Calculated properties

When a silicon dangling bond back-bonded to three carbon atoms near the interface of SiO2 with the (11-20) face of 4H-SiC (0.8 Å into the 4H-SiC from interface 2, total charge 0, reaction: Si• + H2 → Si-H + H) is calculated with LC-ωPBE (remark: one path at one site in one model; the same calculation in HSE06 missed its lab check), the energy of the separated products relative to the separated reactants is 0.75 eV.
We ran ωB97X-D3(BJ) on the ligand redistribution MoI4(g) + Zn(C2H5)2(g) → Mo(C2H5)I3(g) + Zn(C2H5)I(g) and found that its 298 K reaction entropy at 1 bar is 9.5 J/(mol K) and its zero-point energy difference (products minus reactants) is 0.2 kJ/mol.
We ran r²SCAN+rVV10 on a single Si adatom on bare InP(110) (remark: not checked against measurements; the adatom is metastable, as it's lower once it enters or rearranges the surface) and found that its adatom binding energy relative to the free atom (negative = bound) is -2.852 eV.
We ran HSE06+D3(BJ) on near-interface V_O, amorphous Al2O3 on 1L WSe2 (4.9 Å into the amorphous Al2O3 from interface 2, at a site bonded to 3 Al) (remark: one site in one model) and found that its net spin magnetic moment in charge state 0 is 0.00 Bohr magnetons and its d(Al–Al), shortest across the vacancy in the 0 charge state is 2.66 Å.
We ran rev-vdW-DF2 on the reaction SiF4* → SiF3* + F* on Si-terminated MnP-type RhSi(011) (axes b < a < c) precovered with 15.2 Si per nm² (1.58 nm² cell) (remark: this method missed its lab check on clean surfaces' barriers) and found that its activation energy from the adsorbed reactant is 0.83 eV, its reverse activation barrier from the separately adsorbed products is 1.54 eV and its E_TS − E(gas-phase reactant) is 0.58 eV.
We ran rev-vdW-DF2 on Al(CH3)3 adsorbed on Al/Ir-terminated IrAl(110) precovered with 7.8 CH3 per nm² (1.02 nm² cell) (remark: a rough estimate, and no saddle; the path's top lies elsewhere) and found that its E_pen through the adlayer (relative to the gas phase) is 1.74 eV.
We ran optB88-vdW//rev-vdW-DF2 on the decomposition of SiH4* to SiH3* + H* over silicon-terminated Mo3Si(110) with preadsorbed bromine (7.4 atoms/nm²) (1.35 nm² cell) (remark: the same calculation in rev-vdW-DF2 missed its lab check on clean surfaces' barriers; it binds differently on the clean surface) and found that its ΔE_TS relative to the clean surface (gas-phase reference for both) is 1.66 eV.
We ran RPBE//rev-vdW-DF2 on on Rh(100), the step Rh(cyclo-CCHCHCHCH)(C2H4)2(a) → Rh(C2H4)2(a) + cyclo-CCHCHCHCH(a) (remark: this method puts whole depositions too far uphill; an adsorbate's ring lies on the surface, and has nearly left its metal) and found that its reaction energy with each species adsorbed separately is 0.04 eV.